Calculated properties

At the GGA-PBEsol level, K₃MgO₁₂P₃Zn₂ in #5 shows a mean distance from the P site to its 4 nearest neighbours of 1.547 Å.

At the r²SCAN level, Al₂GaIn₃N₅P in #8 shows a mean distance from the P site to its 4 nearest neighbours of 2.337 Å.

At the r²SCAN+rVV10 level, GaIn3P2Sb2 in Pm shows a mean distance from the P site to its 4 nearest neighbours of 2.539 Å.

At the HSE level, P₂Sc₄Se₃ in #12 shows a mean distance from the P site to its 4 nearest neighbours of 2.542 Å.